Compound & Symmetry & System & Theory & Remark & Result \\
\hline
cinnabar-type cadmium telluride & P3$_1$21, #152 & substitutional vanadium impurity at the Cd site, 1 in every 12 substituted & r²SCAN & - & net spin magnetization integrated over the cell 3 Bohr magnetons; largest local magnetic moment (spin contribution) 2.760 Bohr magnetons \\
Cd$_5$ZnS$_4$Se$_2$ & Pmm2, #25 & neutral Cd vacancy defect (next to 3 S and 1 Se), 24-atom host supercell & r²SCAN+D3(BJ) & doubtful: the moment doesn't fit the electron count, so bands are partly filled on this k-mesh & net spin magnetization integrated over the cell 1.444 Bohr magnetons; largest local magnetic moment (spin contribution) 0.262 Bohr magnetons \\
wolframite-type MgWO4 & P2/c & Ir substituting for W, 1 in 8 & LDA & - & net spin magnetization integrated over the cell 3 Bohr magnetons \\
Sr$_2$LuBiO$_6$ & R$\bar{3}$, #148 & substitutional Sn impurity at the Bi site, 1 in every 4 substituted & GGA-PBEsol & doubtful & net spin magnetization integrated over the cell 0.346 Bohr magnetons; largest local magnetic moment (spin contribution) 0.031 Bohr magnetons \\
Ba6HfO8 & Fm-3m & neutral Ba vacancy, 30-atom cell & r²SCAN & - & net spin magnetization integrated over the cell 2 Bohr magnetons; largest local magnetic moment (spin contribution) 0.314 Bohr magnetons \\
Ti$_3$Nb$_2$VN$_6$ & Pmm2, #25 & substitutional W impurity at the Nb site (site 1 of 2), 1 in every 8 substituted & HSE03 & - & net spin magnetization integrated over the cell 6.558 Bohr magnetons; largest local magnetic moment (spin contribution) 1.826 Bohr magnetons \\
cubic gallium nitride & - & substitutional Te impurity at the Ga site, 1 in every 16 substituted & BLYP+D3(BJ) & doubtful & net spin magnetization integrated over the cell 0.405 Bohr magnetons; largest local magnetic moment (spin contribution) 0.057 Bohr magnetons \\
Zn₂KBO₃Br₂ & R32 & neutral v_B center, 36-atom cell & GGA-PBEsol & - & net spin magnetization integrated over the cell 3 Bohr magnetons; largest local magnetic moment (spin contribution) 0.706 Bohr magnetons \\
thortveitite-type scandium pyrogermanate & C2/m, #12 & substitutional W impurity at the Sc site, 1 in every 8 substituted & MS0 & - & net spin magnetization integrated over the cell 3 Bohr magnetons; largest local magnetic moment (spin contribution) 2.225 Bohr magnetons \\
BaSrSbI & R3m, #160 & substitutional Sn impurity at the Sb site, 1 in every 7 substituted & mTASK & - & net spin magnetization integrated over the cell 0.982 Bohr magnetons; largest local magnetic moment (spin contribution) 0.314 Bohr magnetons \\
Cu2InAlS2Se2 & C2 & neutral Al vacancy, 32-atom cell & GGA-PBEsol & doubtful: the moment doesn't fit the electron count, so bands are partly filled on this k-mesh & net spin magnetization integrated over the cell 0.517 Bohr magnetons; largest local magnetic moment (spin contribution) 0.035 Bohr magnetons \\
LiLaC$_2$N$_4$ & P2$_1$/m, #11 & substitutional Cd impurity at the Li site, 1 in every 4 substituted & LDA & doubtful & net spin magnetization integrated over the cell 0.111 Bohr magnetons; largest local magnetic moment (spin contribution) 0.018 Bohr magnetons \\